Calculated properties

β-Si3N4, Y_Si, overall spin moment 1 μB when the defect charge is -2, 0 μB when it is -3, metastable arrangement when it is -2
functional: HSE06
remark: one charge is never the lowest (negative U); such values missed their lab check
E_rel (q = -2, from the q = -3 geometry): 1.94 eV
Huang–Rhys factor in charge state -2, starting from the geometry of charge state -3: 43
effective phonon energy ħΩ in charge state -2, along the -2/-3 configuration coordinate: 41 meV
E_rel (q = -3, from the q = -2 geometry): 1.68 eV
Huang–Rhys factor in charge state -3, starting from the geometry of charge state -2: 41
effective phonon energy ħΩ in charge state -3, along the -2/-3 configuration coordinate: 38 meV

monoclinic HfO2, P_O, 4-coordinate O site, mean O–Hf bond length 2.20 Å, spin-only moments 0 μB (charge +3) and 1 μB (charge +2), charge +2 in a higher-lying local minimum
functional: HSE06
remark: it has rearranged away from the named sites; one charge is never the lowest (negative U); such values missed their lab check
E_rel (q = +3, from the q = +2 geometry): 1.17 eV
Huang–Rhys factor in charge state +3, starting from the geometry of charge state +2: 39
effective phonon energy ħΩ in charge state +3, along the +3/+2 configuration coordinate: 25 meV
E_rel (q = +2, from the q = +3 geometry): 1.02 eV
Huang–Rhys factor in charge state +2, starting from the geometry of charge state +3: 32
effective phonon energy ħΩ in charge state +2, along the +3/+2 configuration coordinate: 26 meV

InGaZnO4 [No. 10], V_Zn, cation-ordered structure, total magnetic moment 1 μB for q = +1 and 0 μB for q = 0
functional: DD-r2SCAN
remark: one charge is never the lowest (negative U); such values missed their lab check
E_rel (q = +1, from the q = 0 geometry): 1.43 eV
Huang–Rhys factor in charge state +1, starting from the geometry of charge state 0: 41
effective phonon energy ħΩ in charge state +1, along the +1/0 configuration coordinate: 32 meV
E_rel (q = 0, from the q = +1 geometry): 1.66 eV
Huang–Rhys factor in charge state 0, starting from the geometry of charge state +1: 45
effective phonon energy ħΩ in charge state 0, along the +1/0 configuration coordinate: 34 meV

4H-SiC [No. 186], Co_i, overall spin moment 2 μB when the defect charge is +1, 1 μB when it is 0, metastable arrangement when it is +1
functional: DD-r2SCAN
remark: one charge is never the lowest (negative U); such values missed their lab check
E_rel (q = +1, from the q = 0 geometry): 0.46 eV
Huang–Rhys factor in charge state +1, starting from the geometry of charge state 0: 12
effective phonon energy ħΩ in charge state +1, along the +1/0 configuration coordinate: 33 meV
E_rel (q = 0, from the q = +1 geometry): 0.45 eV
Huang–Rhys factor in charge state 0, starting from the geometry of charge state +1: 11
effective phonon energy ħΩ in charge state 0, along the +1/0 configuration coordinate: 34 meV

zircon-type HfSiO4, H_i, M_tot = 0 μ_B at q = +1, M_tot = 1 μ_B at q = 0
functional: HISS
remark: one charge is never the lowest (negative U); such values missed their lab check
E_rel (q = +1, from the q = 0 geometry): 5.01 eV
E_rel (q = 0, from the q = +1 geometry): 1.30 eV

Si, (O_i + C_i) complex, M_tot = 1 μ_B at q = +1, M_tot = 0 μ_B at q = 0
functional: DD-r2SCAN
remark: such values missed their lab check
E_rel (q = +1, from the q = 0 geometry): 0.10 eV
Huang–Rhys factor in charge state +1, starting from the geometry of charge state 0: 2.6
effective phonon energy ħΩ in charge state +1, along the +1/0 configuration coordinate: 37 meV
E_rel (q = 0, from the q = +1 geometry): 0.10 eV
Huang–Rhys factor in charge state 0, starting from the geometry of charge state +1: 2.6
effective phonon energy ħΩ in charge state 0, along the +1/0 configuration coordinate: 38 meV

quartz (SiO2) [No. 154], Pb_Si, M_tot = 0 μ_B at q = 0, M_tot = 1 μ_B at q = -1
functional: HSE06
remark: such values missed their lab check
E_rel (q = 0, from the q = -1 geometry): 1.53 eV
Huang–Rhys factor in charge state 0, starting from the geometry of charge state -1: 66
effective phonon energy ħΩ in charge state 0, along the 0/-1 configuration coordinate: 19 meV
E_rel (q = -1, from the q = 0 geometry): 1.34 eV
Huang–Rhys factor in charge state -1, starting from the geometry of charge state 0: 51
effective phonon energy ħΩ in charge state -1, along the 0/-1 configuration coordinate: 21 meV

zinc blende Si0.5Ge0.5, interstitial vanadium atom, ordered alloy, total magnetic moment 3 μB for q = +2 and 4 μB for q = +1
functional: DD-r2SCAN
remark: such values missed their lab check
E_rel (q = +2, from the q = +1 geometry): 0.01 eV
Huang–Rhys factor in charge state +2, starting from the geometry of charge state +1: 0.60
effective phonon energy ħΩ in charge state +2, along the +2/+1 configuration coordinate: 23 meV
E_rel (q = +1, from the q = +2 geometry): 0.01 eV
Huang–Rhys factor in charge state +1, starting from the geometry of charge state +2: 0.61
effective phonon energy ħΩ in charge state +1, along the +2/+1 configuration coordinate: 23 meV

ordered Hf0.5Zr0.5O2 [No. 7], W_Hf, M_tot = 1 μ_B at q = -3, M_tot = 0 μ_B at q = -4
functional: DD-r2SCAN
remark: such values missed their lab check
E_rel (q = -3, from the q = -4 geometry): 1.24 eV
Huang–Rhys factor in charge state -3, starting from the geometry of charge state -4: 57
effective phonon energy ħΩ in charge state -3, along the -3/-4 configuration coordinate: 18 meV
E_rel (q = -4, from the q = -3 geometry): 0.83 eV
Huang–Rhys factor in charge state -4, starting from the geometry of charge state -3: 40
effective phonon energy ħΩ in charge state -4, along the -3/-4 configuration coordinate: 15 meV

GaN, (H_i + Sc_Ga) complex, M_tot = 1 μ_B at q = 0, M_tot = 0 μ_B at q = -1
functional: HSE06
remark: one charge is never the lowest (negative U); the pair isn't bound at some charges; such values missed their lab check
E_rel (q = 0, from the q = -1 geometry): 0.80 eV
Huang–Rhys factor in charge state 0, starting from the geometry of charge state -1: 18
effective phonon energy ħΩ in charge state 0, along the 0/-1 configuration coordinate: 40 meV
E_rel (q = -1, from the q = 0 geometry): 1.08 eV
Huang–Rhys factor in charge state -1, starting from the geometry of charge state 0: 21
effective phonon energy ħΩ in charge state -1, along the 0/-1 configuration coordinate: 47 meV

beta-Ga2O3, Pt_Ga, Ga site with O coordination number 6 and average bond distance 2.00 Å, supercell moment 0 μB for charge +1, 1 μB for charge 0
functional: DD-r2SCAN
remark: such values missed their lab check
E_rel (q = +1, from the q = 0 geometry): 1.67 eV
Huang–Rhys factor in charge state +1, starting from the geometry of charge state 0: 29
effective phonon energy ħΩ in charge state +1, along the +1/0 configuration coordinate: 54 meV
E_rel (q = 0, from the q = +1 geometry): 1.57 eV
Huang–Rhys factor in charge state 0, starting from the geometry of charge state +1: 35
effective phonon energy ħΩ in charge state 0, along the +1/0 configuration coordinate: 41 meV

monoclinic ZrO2 [P21/c], Si on Zr's site, net spin 1 μB at charge +1 and 0 μB at charge 0, in a metastable form at charge 0
functional: DD-r2SCAN
remark: it has rearranged away from the named sites; such values missed their lab check
E_rel (q = +1, from the q = 0 geometry): 1.38 eV
Huang–Rhys factor in charge state +1, starting from the geometry of charge state 0: 35
effective phonon energy ħΩ in charge state +1, along the +1/0 configuration coordinate: 35 meV
E_rel (q = 0, from the q = +1 geometry): 1.55 eV
Huang–Rhys factor in charge state 0, starting from the geometry of charge state +1: 36
effective phonon energy ħΩ in charge state 0, along the +1/0 configuration coordinate: 39 meV

alpha-Al2O3 [R-3c], interstitial Rh, net spin 1 μB at charge +2 and 2 μB at charge +1
functional: HSE06
remark: such values missed their lab check
E_rel (q = +2, from the q = +1 geometry): 1.56 eV
Huang–Rhys factor in charge state +2, starting from the geometry of charge state +1: 20
effective phonon energy ħΩ in charge state +2, along the +2/+1 configuration coordinate: 70 meV
E_rel (q = +1, from the q = +2 geometry): 1.68 eV
Huang–Rhys factor in charge state +1, starting from the geometry of charge state +2: 22
effective phonon energy ħΩ in charge state +1, along the +2/+1 configuration coordinate: 69 meV

Ge, Cu_Ge, M_tot = 1 μ_B at q = 0, M_tot = 2 μ_B at q = -1
functional: HISS
remark: the spin is unsure; such values missed their lab check
E_rel (q = 0, from the q = -1 geometry): 0.03 eV
Huang–Rhys factor in charge state 0, starting from the geometry of charge state -1: 3.0
effective phonon energy ħΩ in charge state 0, along the 0/-1 configuration coordinate: 10 meV
E_rel (q = -1, from the q = 0 geometry): 0.05 eV
Huang–Rhys factor in charge state -1, starting from the geometry of charge state 0: 4.3
effective phonon energy ħΩ in charge state -1, along the 0/-1 configuration coordinate: 12 meV